DFT results

Crystal, Space group, System, Functional, Result
ordered VW0.5Mo0.5Te4, "P3m1, #156", "biaxially strained by +1% in the (0001) plane, cell otherwise fixed", rev-vdW-DF2, DOS within ~0.4 eV of EF 0.348 states/eV per atom; spin polarization near the Fermi level -17.23 %; largest atomic spin magnetic moment 0.887 Bohr magnetons; strain energy 2.129 meV/atom; mean in-plane normal stress in the tension-positive convention 1.377 GPa
TaNbW2, C2/m, C2/m order with 67% unlike pairs, DFT (PBE), DOS within ~0.4 eV of EF 0.663 states/eV per atom